Calculated properties

## stannite CZTSe
HISS results
remark: doubtful
theoretical width of the largest electronic gap close to E_F: 1.020 eV
experimental value: Cu2ZnSnSe4 (I-4): band gap = 1.05 eV (single crystal, electrolyte electroreflectance)